Calculated properties

Ba3SrGe2O8 (Amm2) was studied in HSE06, where its longest distance from O to its first shell of neighbours equals 1.978 Å.
Within MACE-MPA-0 (machine-learned potential), Sr4ZnCdGe4O2S12 (P-4) is found to have a volume of 24.5 Å³/atom.
Within HSE06, CdGePAs (Pc) is found to have an energy of formation of -0.15 eV/atom.
NaScRuH6 (F-43m) was studied in WC, where its volume equals 8.3 Å³/atom.
SrGe2I6 (C2/m) (biaxial ε∥ = +1%, (001) plane) was studied in rev-vdW-DF2, where its energy relative to the unstrained cell equals 0.534 meV/atom and its mean in-plane stress, positive in tension equals 0.238 GPa.
Within r2SCAN, FePt4Zn (P4/mmm) (remark: doubtful: it includes the strain energy of another functional's geometry) is found to have an energy of formation of -0.35 eV/atom.
Within MACE-MPA-0 (machine-learned potential), Ti6IrCo (I4/mmm) is found to have a shear modulus (Hill average) of 54.19 GPa, a Young's modulus (Hill average) of 145.2 GPa, an elastic constant C11 of 213.3 GPa, an elastic constant C12 of 122.3 GPa, an elastic constant C13 of 123.7 GPa and an elastic constant C33 of 194.1 GPa.
La4IrRh3Au2 (Cm) (+2.25% [100] uniaxial strain) was studied in SevenNet-0 (machine-learned potential), where its volume equals 24.1 Å³/atom.
Mg2CuGaSe4 (Ama2) was studied in HSE06, where its volume equals 24.3 Å³/atom.
As9Se4S2 (P-1) was studied in PET-OMAD-S (machine-learned potential), where its volume equals 21.4 Å³/atom.
NbCo2Ag (Fm-3m) was studied in r2SCAN, where its density of states within about 0.2 eV of the Fermi level equals 0.417 states/eV per atom and its mean Fermi velocity equals 3.280 10⁵ m/s.
MnFePt3Ni3 (C2/m) was studied in PBEsol, where its bulk modulus equals 229 GPa.
Within PBEsol, Sr2Se3 (P-1) is found to have a lowest optical phonon at the zone centre (negative if imaginary) of 66.71 cm⁻¹.
Sc6FeSe2 (P-62m) was studied in SevenNet-0 (machine-learned potential), where its shear modulus (Hill average) equals 25.69 GPa, its Young's modulus (Hill average) equals 69.15 GPa, its elastic constant C11 equals 96.42 GPa, its elastic constant C12 equals 58.20 GPa, its elastic constant C13 equals 58.42 GPa and its elastic constant C33 equals 138.5 GPa.
murchisite (Cr5S6) (P-31c) was studied in r2SCAN (remark: not the ground state), where its net moment equals 1.64 μB/atom. As measured, Cr5S6 (P-31c) has a saturation moment per atom of 0.05 μB (ordered NiAs type, maximum value, in ferrimagnetic state above 158 K).
Within HSEsol, a 2D sheet of indium(III) iodide is found to have a calculated band gap of 2.78 eV.